one N2 molecule on free-standing monolayer h-BN with a divacancy (chemisorbed) was studied in r2SCAN+rVV10 (remark: bonds of the sheet break open; one such state, which may not be the lowest), where its N-N bond length in the molecule equals 1.477 Å, its largest displacement of an atom of the sheet equals 0.32 Å and its net spin moment equals 0.00 μB.